{"formula": "gaseous CoCp(NCMe)⁺", "case": "quartet, rearranged, cation of: (acetonitrile)(cyclopentadienyl)cobalt", "xc": "B2GP-PLYP-D3(BJ)//ωB97X-D3(BJ)", "remark": "the doublet is spin-contaminated, so the true gap may differ much", "electronic energy of the doublet relative to the quartet [eV]": 0.62}